DFT results

F7 Hf1 Ni1 in P21 by DFT-HSE06 → calculated smallest direct band-gap energy E_g,dir 3.11 eV, calculated E_g^SOC 3.11 eV
delafossite copper indium oxide in R-3m by DFT-HSE06 → calculated smallest direct band-gap energy E_g,dir 2.64 eV, calculated E_g^SOC 1.68 eV
Al1 Ca2 Ga1 O5 in Pnma by DFT-HSE06 → calculated smallest direct band-gap energy E_g,dir 4.56 eV, ρ 4.02 g/cm^3, energy above the convex hull of competing phases 29 meV atom⁻¹
K2TeO3 (potassium tellurate(IV)) in P-3 by DFT-HSE06 → calculated smallest direct band-gap energy E_g,dir 4.98 eV